DFT results

(100)-oriented Zr2Si surface (I4/mmm), d_slab = 7.7 Å | HSE06 | electronic density of states near the Fermi level (within about 0.2 eV) 0.838 states/eV per atom
Po (Pm-3m) | HSE12s | electronic density of states near the Fermi level (within about 0.2 eV) 0.530 states/eV per atom | mean magnitude of the group velocity on the Fermi surface 17.82 10⁵ m/s
Ti2Pd2In, thin film exposing the (100) face, approximately 11 Å thick, indexed in the ordered unit cell, with Cu on the outermost Pd sites | r2SCAN (remark: doubtful: the cells may be in different spin or electronic states, so their differences needn't come from the stated change) | electronic density of states near the Fermi level (within about 0.2 eV) 0.748 states/eV per atom
Ba3Al2GeSi, thin film exposing the (100) face, approximately 11 Å thick, indexed in the ordered unit cell, with Zn on the outermost Al sites | BEEF-vdW | electronic density of states near the Fermi level (within about 0.2 eV) 0.716 states/eV per atom
(100)-oriented HfTa2Ge2 surface (P4/mbm), d_slab = 3.5 Å | r2SCAN+SOC | electronic density of states near the Fermi level (within about 0.2 eV) 1.125 states/eV per atom
(10-11)-oriented hexagonal YSi2 surface, d_slab = 13.1 Å | HSE06 | electronic density of states near the Fermi level (within about 0.2 eV) 0.462 states/eV per atom
(10-10)-oriented Ni2AuIn surface (P6mm), d_slab = 14.6 Å | PBEsol | electronic density of states near the Fermi level (within about 0.2 eV) 0.731 states/eV per atom
(010)-oriented HfNb11 surface (Cmmm), d_slab = 20.9 Å | r2SCAN | electronic density of states near the Fermi level (within about 0.2 eV) 1.377 states/eV per atom
Ru3GaAl2 (Cmmm) | r2SCAN | electronic density of states near the Fermi level (within about 0.2 eV) 0.776 states/eV per atom
(11-20)-oriented Ti4AuC2As surface (P-6m2), d_slab = 4.6 Å | PBEsol | electronic density of states near the Fermi level (within about 0.2 eV) 0.625 states/eV per atom
TaNbN (P2_1/m) | HSE06 | electronic density of states near the Fermi level (within about 0.2 eV) 0.308 states/eV per atom
TiPd2Sn (I4/mmm) | rev-vdW-DF2 | electronic density of states near the Fermi level (within about 0.2 eV) 0.545 states/eV per atom | mean magnitude of the group velocity on the Fermi surface 2.939 10⁵ m/s
(100)-oriented MgTiNi surface (P4/nmm), d_slab = 7.5 Å | r2SCAN | electronic density of states near the Fermi level (within about 0.2 eV) 0.862 states/eV per atom
TaPt2Ni (Pmmn), (100) surface, 11.0 Å film | SG4 | electronic density of states near the Fermi level (within about 0.2 eV) 0.513 states/eV per atom
(10-10)-oriented Y3PdZn3Si2 surface (P-62m), d_slab = 5.9 Å | PBEsol | electronic density of states near the Fermi level (within about 0.2 eV) 0.609 states/eV per atom
(100)-oriented Sr4Au2N surface (I4/mmm), d_slab = 12.6 Å | HSE06 | electronic density of states near the Fermi level (within about 0.2 eV) 0.417 states/eV per atom
YAuBi2, (101) film, about 8 Å thick ({112} on the underlying tetragonal axes) | HSE06 | electronic density of states near the Fermi level (within about 0.2 eV) 0.365 states/eV per atom
(110)-oriented PrAu2In surface (Fm-3m), d_slab = 5.0 Å | LDA+U (remark: doubtful: the cells may be in different spin or electronic states, so their differences needn't come from the stated change) | electronic density of states near the Fermi level (within about 0.2 eV) 0.606 states/eV per atom | spin polarization P close to the Fermi level 4.22 % | largest atomic spin magnetic moment 1.984 μ_B
Hf2Cu2Ga (P4/mbm) | r2SCAN+SOC | electronic density of states near the Fermi level (within about 0.2 eV) 0.482 states/eV per atom
(11-20)-oriented La2RhAs2 surface (P6_3/mmc), d_slab = 4.2 Å | EV93 | electronic density of states near the Fermi level (within about 0.2 eV) 0.765 states/eV per atom
(110)-oriented SrLa5In4 surface (P4/mmm), d_slab = 11.0 Å | PBEsol | electronic density of states near the Fermi level (within about 0.2 eV) 1.180 states/eV per atom
Ti3Fe2Pd (P4/mmm) | r2SCAN+rVV10 | electronic density of states near the Fermi level (within about 0.2 eV) 0.527 states/eV per atom
(100)-oriented Zr2TiGa2 surface (P4/mbm), d_slab = 3.5 Å | r2SCAN+D3(BJ)-ATM | electronic density of states near the Fermi level (within about 0.2 eV) 0.789 states/eV per atom | spin polarization P close to the Fermi level -2.26 % | largest atomic spin magnetic moment 1.643 μ_B
(101)-oriented Ta6Mo surface (I4/mmm), d_slab = 9.6 Å | HSE06 | electronic density of states near the Fermi level (within about 0.2 eV) 0.662 states/eV per atom
Ca3La4 (I4/mmm) | SOGGA | electronic density of states near the Fermi level (within about 0.2 eV) 1.292 states/eV per atom
MgZr6Bi2 (P-62m) | r2SCAN | electronic density of states near the Fermi level (within about 0.2 eV) 0.608 states/eV per atom
ordered Sr0.7Ca0.3 (P-1) | r2SCAN | electronic density of states near the Fermi level (within about 0.2 eV) 1.165 states/eV per atom
(010)-oriented TaNb2Mo3 surface (Cmmm), d_slab = 9.2 Å | r2SCAN+rVV10 | electronic density of states near the Fermi level (within about 0.2 eV) 0.723 states/eV per atom
TiCoPtGa, thin film exposing the (100) face, approx. thickness 10 Å, In instead of the outermost Ga | HISS | electronic density of states near the Fermi level (within about 0.2 eV) 0.451 states/eV per atom
HfRuCoAl (F-43m) | r2SCAN (remark: doubtful) | electronic density of states near the Fermi level (within about 0.2 eV) 0.058 states/eV per atom
(100)-oriented Pd3In surface (Pmmn), d_slab = 4.6 Å | mBEEF | electronic density of states near the Fermi level (within about 0.2 eV) 0.556 states/eV per atom
TiPtSi2 (Pmn2_1) | r2SCAN | electronic density of states near the Fermi level (within about 0.2 eV) 0.380 states/eV per atom